First-principles data

| compound | system | functional | remark | result |
|---|---|---|---|---|
| a 3-atom Mn cluster on Ta(110) | lowest form found, unreacted with the surface | RPBE | the same calculation in r2SCAN+rVV10 missed its lab check | binding energy per atom against isolated adatoms (positive if bound) 0.08 eV; energy to detach one atom as an isolated adatom 0.19 eV; binding energy per atom against free atoms (positive if bound) 3.09 eV |
| W2 supported on Si(100)-2×1 saturated with NH<sub>2</sub> and H (one of each per dimer, all NH<sub>2</sub> on the same side of the row) | lowest form found, including any reaction with the surface | GGA-PBEsol | the same calculation in r2SCAN+rVV10 missed its lab check; an atom lies within the surface; may include a change of the surface itself; the lowest form lies wholly beneath the top layer; it reacts with the surface, and a lower structure may well be missing | binding energy per atom against isolated adatoms (positive if bound) 0.83 eV |
| a 4-atom Cu cluster on bare Ge(100), with buckled dimers (p(2×2)) | lowest form found, unreacted with the surface | rev-vdW-DF2 | the same calculation in r2SCAN+rVV10 missed its lab check; an atom lies within the surface; may include a change of the surface itself; includes the cost of raising sunken adatoms to the surface; a cluster reacted with the surface in this method | binding energy per atom against isolated adatoms (positive if bound) -0.14 eV |
| Au_4 on clean rutile TiO<sub>2</sub>(110) | lowest form found, unreacted with the surface | r2SCAN+rVV10 | this method missed its lab check; depends on the slab's thickness | binding energy per atom against isolated adatoms (positive if bound) 1.47 eV; energy to detach one atom as an isolated adatom 2.09 eV; energy per atom relative to the bulk metal 1.31 eV; binding energy per atom against free atoms (positive if bound) 2.51 eV; energy to split into adsorbed clusters of 2 and 2 atoms 0.74 eV |
| clean GaN(10-10) surface with an adsorbed Zn_2 cluster | lowest form found, unreacted with the surface | HSE06+D3(BJ)//r2SCAN+rVV10 | the same calculation in r2SCAN+rVV10 missed its lab check | binding energy per atom against isolated adatoms (positive if bound) -0.05 eV; energy to detach one atom as an isolated adatom -0.09 eV; binding energy per atom against free atoms (positive if bound) 1.05 eV |
| clean RuO<sub>2</sub>(110) surface with an adsorbed Pt_5 cluster | lowest form found, unreacted with the surface | RPBE | the same calculation in r2SCAN+rVV10 missed its lab check; the slab's magnetism may be an artefact | binding energy per atom against isolated adatoms (positive if bound) 1.18 eV; energy to detach one atom as an isolated adatom 1.89 eV; energy per atom relative to the bulk metal 1.04 eV; binding energy per atom against free atoms (positive if bound) 3.79 eV; energy to split into adsorbed clusters of 3 and 2 atoms 2.36 eV |
| Al_3/F-TiN(111) (full F layer on the next N sites) | lowest form found, unreacted with the surface | GGA-PBEsol | the same calculation in r2SCAN+rVV10 missed its lab check; the intact adatom is only metastable; rests on an intact structure that is metastable against reacting with the surface; an idealized termination | binding energy per atom against isolated adatoms (positive if bound) 0.36 eV; energy to detach one atom as an isolated adatom 1.15 eV |
| a 3-atom Re cluster on monolayer MoTe2 | lowest form found, unreacted with the surface | r2SCAN+rVV10 | this method missed its lab check; an atom lies within the surface; includes the cost of raising sunken adatoms to the surface; rests on an intact structure that is metastable against reacting with the surface | binding energy per atom against isolated adatoms (positive if bound) -1.26 eV; energy to detach one atom as an isolated adatom 0.09 eV |
| a 3-atom Mg cluster on monolayer 1T-HfS2 | lowest form found, unreacted with the surface | GGA-PBEsol | the same calculation in r2SCAN+rVV10 missed its lab check | binding energy per atom against isolated adatoms (positive if bound) -0.23 eV; energy to detach one atom as an isolated adatom -0.18 eV; energy per atom relative to the bulk metal 0.20 eV; binding energy per atom against free atoms (positive if bound) 1.52 eV |
| a 5-atom Fe cluster on bare TaC(100) | lowest form found, unreacted with the surface | RPBE | the same calculation in r2SCAN+rVV10 missed its lab check; its magnetic state differs between methods | binding energy per atom against isolated adatoms (positive if bound) 0.82 eV; energy to detach one atom as an isolated adatom 0.95 eV; energy per atom relative to the bulk metal 0.84 eV; binding energy per atom against free atoms (positive if bound) 3.42 eV; energy to split into adsorbed clusters of 3 and 2 atoms 1.39 eV |
| Sn_4 cluster on H-terminated 4H-SiC(0001) (one H per top-layer Si atom) | lowest form found, unreacted with the surface | r2SCAN+rVV10 | this method missed its lab check | binding energy per atom against isolated adatoms (positive if bound) 1.90 eV; energy to detach one atom as an isolated adatom 3.17 eV; binding energy per atom against free atoms (positive if bound) 2.41 eV; energy to split into adsorbed clusters of 2 and 2 atoms 3.90 eV |
| adsorbed rhodium cluster of 6 atoms on clean monoclinic WO<sub>3</sub>(001) | lowest form found, unreacted with the surface | HSE06+D3(BJ)//r2SCAN+rVV10 | the same calculation in r2SCAN+rVV10 missed its lab check; the program warned about an electronic state | binding energy per atom against isolated adatoms (positive if bound) 0.44 eV; binding energy per atom against free atoms (positive if bound) 3.20 eV; energy to split into adsorbed clusters of 4 and 2 atoms 2.65 eV |
| Zn_3 on clean tetragonal W<sub>2</sub>N(001) (β-Mo<sub>2</sub>N structure) | lowest form found, unreacted with the surface | GGA-PBEsol | the same calculation in r2SCAN+rVV10 missed its lab check; the surface is metastable, as it has a lower form | binding energy per atom against isolated adatoms (positive if bound) -0.08 eV; energy to detach one atom as an isolated adatom 0.34 eV; energy per atom relative to the bulk metal -0.35 eV; binding energy per atom against free atoms (positive if bound) 1.93 eV |
| a 5-atom Sb cluster on hydroxylated monoclinic HfO2(-111), with 2.3 terminal OH and 2.3 bridging OH per nm² | lowest form found, unreacted with the surface | r2SCAN+rVV10 | this method missed its lab check | binding energy per atom against isolated adatoms (positive if bound) 1.45 eV; energy to detach one atom as an isolated adatom 0.97 eV; binding energy per atom against free atoms (positive if bound) 2.35 eV; energy to split into adsorbed clusters of 3 and 2 atoms 1.21 eV |
| Fe5 cluster on defective freestanding 1L-MoS<sub>2</sub>, with 1 of every 16 top-face S atoms missing | lowest form found, unreacted with the surface | rev-vdW-DF2 | the same calculation in r2SCAN+rVV10 missed its lab check; each separated part has a vacancy of its own | binding energy per atom against isolated adatoms (positive if bound) -0.16 eV |
| a 4-atom Nb cluster on graphene | lowest form found, unreacted with the surface | r2SCAN+rVV10 | this method missed its lab check | binding energy per atom against isolated adatoms (positive if bound) 2.45 eV; energy to detach one atom as an isolated adatom 3.24 eV; energy per atom relative to the bulk metal 3.01 eV; binding energy per atom against free atoms (positive if bound) 3.75 eV; energy to split into adsorbed clusters of 2 and 2 atoms 4.84 eV |
| clean ZrN(100) surface with an adsorbed Nb_6 cluster | lowest form found, unreacted with the surface | r2SCAN+rVV10 | this method missed its lab check | binding energy per atom against isolated adatoms (positive if bound) 1.63 eV; energy to detach one atom as an isolated adatom 2.37 eV; energy per atom relative to the bulk metal 1.25 eV; binding energy per atom against free atoms (positive if bound) 5.51 eV; energy to split into adsorbed clusters of 4 and 2 atoms 1.71 eV; energy to split into adsorbed clusters of 3 and 3 atoms 3.27 eV |
| cluster of 2 Ni atoms on α-cristobalite SiO<sub>2</sub>(101) terminated by 2.4 OSi(CH3)3 and 2.4 OH groups per square nanometer | lowest form found, unreacted with the surface | rev-vdW-DF2 | the same calculation in r2SCAN+rVV10 missed its lab check; may include a change of the surface itself; an atom lies within the surface; rests on an intact structure that is metastable against reacting with the surface | binding energy per atom against isolated adatoms (positive if bound) 0.16 eV; energy to detach one atom as an isolated adatom 0.32 eV |
| 2-atom iron cluster on oxygen-covered Mo(110) (1/2 monolayer, three-fold hollows, 2×1) | lowest form found, including any reaction with the surface | RPBE | the same calculation in r2SCAN+rVV10 missed its lab check; it reacts with the surface, and a lower structure may well be missing | binding energy per atom against isolated adatoms (positive if bound) 0.41 eV; energy per atom relative to the bulk metal 1.08 eV; binding energy per atom against free atoms (positive if bound) 3.19 eV |
| clean RuAl(110) surface with an adsorbed Pt_6 cluster | lowest form found, unreacted with the surface | RPBE | the same calculation in r2SCAN+rVV10 missed its lab check; a larger cell may hold a lower, longer shape | binding energy per atom against isolated adatoms (positive if bound) 0.11 eV; energy to detach one atom as an isolated adatom 0.12 eV; energy per atom relative to the bulk metal -0.14 eV; binding energy per atom against free atoms (positive if bound) 4.97 eV; energy to split into adsorbed clusters of 4 and 2 atoms 0.46 eV; energy to split into adsorbed clusters of 3 and 3 atoms -0.02 eV |
| In4/Rh(111) | lowest form found, unreacted with the surface | RPBE | the same calculation in r2SCAN+rVV10 missed its lab check | binding energy per atom against isolated adatoms (positive if bound) 0.01 eV; energy to detach one atom as an isolated adatom 0.04 eV; binding energy per atom against free atoms (positive if bound) 2.89 eV; energy to split into adsorbed clusters of 2 and 2 atoms 0.04 eV |
| a 5-atom Au cluster on monolayer 1T-PtSe2 | lowest form found, unreacted with the surface | rev-vdW-DF2 | the same calculation in r2SCAN+rVV10 missed its lab check | binding energy per atom against isolated adatoms (positive if bound) 0.79 eV; energy to detach one atom as an isolated adatom 1.14 eV; energy per atom relative to the bulk metal 1.10 eV; binding energy per atom against free atoms (positive if bound) 2.27 eV; energy to split into adsorbed clusters of 3 and 2 atoms 1.33 eV |
| 2-atom Bi nanocluster on β-Si<sub>3</sub>N<sub>4</sub>(10-10) whose surface holds 4.5 NH<sub>2</sub> and 4.5 NH per nm² | lowest form found, unreacted with the surface | r2SCAN+rVV10 | this method missed its lab check; may include a change of the surface itself | binding energy per atom against isolated adatoms (positive if bound) 1.19 eV; energy to detach one atom as an isolated adatom 2.37 eV; binding energy per atom against free atoms (positive if bound) 1.51 eV |
| Mg4/Ir(111) | lowest form found, unreacted with the surface | GGA-PBEsol | the same calculation in r2SCAN+rVV10 missed its lab check | binding energy per atom against isolated adatoms (positive if bound) -0.14 eV; energy to detach one atom as an isolated adatom -0.27 eV; energy per atom relative to the bulk metal -0.96 eV; binding energy per atom against free atoms (positive if bound) 2.68 eV; energy to split into adsorbed clusters of 2 and 2 atoms -0.14 eV |
| Sn_2 cluster on monolayer WS<sub>2</sub> | lowest form found, unreacted with the surface | GGA-PBEsol | the same calculation in r2SCAN+rVV10 missed its lab check | binding energy per atom against isolated adatoms (positive if bound) 0.97 eV; energy to detach one atom as an isolated adatom 1.94 eV |
| 1T-SnS<sub>2</sub>-monolayer-supported Sn4 cluster | lowest form found, unreacted with the surface | r2SCAN+rVV10 | this method missed its lab check | binding energy per atom against isolated adatoms (positive if bound) 0.44 eV; energy to detach one atom as an isolated adatom 0.94 eV; binding energy per atom against free atoms (positive if bound) 2.76 eV; energy to split into adsorbed clusters of 2 and 2 atoms 1.47 eV |
| a 4-atom In cluster on bare C54-TiSi2(001) | lowest form found, unreacted with the surface | r2SCAN+rVV10 | this method missed its lab check; rests on an intact structure that is metastable against reacting with the surface; the thin slab distorts; the surface is metastable, as it has a lower form | binding energy per atom against isolated adatoms (positive if bound) 0.25 eV; energy to detach one atom as an isolated adatom 0.39 eV; energy to split into adsorbed clusters of 2 and 2 atoms 0.00 eV |
| a 6-atom Bi cluster on W(110), with half a layer of O in threefold hollows (2×1) | lowest form found, unreacted with the surface | RPBE | the same calculation in r2SCAN+rVV10 missed its lab check; the flat form isn't level | binding energy per atom against isolated adatoms (positive if bound) -0.16 eV; energy to detach one atom as an isolated adatom -0.07 eV; binding energy per atom against free atoms (positive if bound) 2.17 eV; energy to split into adsorbed clusters of 3 and 3 atoms -0.65 eV |
| clean MgO(100) surface with an adsorbed Fe_2 cluster | lowest form found, unreacted with the surface | rev-vdW-DF2 | the same calculation in r2SCAN+rVV10 missed its lab check | binding energy per atom against isolated adatoms (positive if bound) 0.72 eV; energy to detach one atom as an isolated adatom 1.44 eV; energy per atom relative to the bulk metal 2.87 eV; binding energy per atom against free atoms (positive if bound) 2.16 eV |
| clean GaAs(110) surface with an adsorbed Cu_2 cluster | lowest form found, unreacted with the surface | rev-vdW-DF2 | the same calculation in r2SCAN+rVV10 missed its lab check; an atom lies within the surface; the intact adatom is only metastable; a cluster reacted with the surface in this method | binding energy per atom against isolated adatoms (positive if bound) 0.57 eV; energy to detach one atom as an isolated adatom 1.14 eV |
| a 4-atom Mg cluster on monolayer MoSe2 | lowest form found, unreacted with the surface | rev-vdW-DF2 | the same calculation in r2SCAN+rVV10 missed its lab check; a larger cell may hold a lower, longer shape | binding energy per atom against isolated adatoms (positive if bound) 0.26 eV; energy to detach one atom as an isolated adatom 0.32 eV; energy per atom relative to the bulk metal 0.75 eV; binding energy per atom against free atoms (positive if bound) 0.62 eV; energy to split into adsorbed clusters of 2 and 2 atoms 0.53 eV |
| clean TiC(100) surface with an adsorbed Bi_5 cluster | lowest form found, unreacted with the surface | r2SCAN+rVV10 | this method missed its lab check; a larger cell may hold a lower, longer shape | binding energy per atom against isolated adatoms (positive if bound) 0.55 eV; energy to detach one atom as an isolated adatom 0.49 eV; binding energy per atom against free atoms (positive if bound) 2.82 eV; energy to split into adsorbed clusters of 3 and 2 atoms 0.07 eV |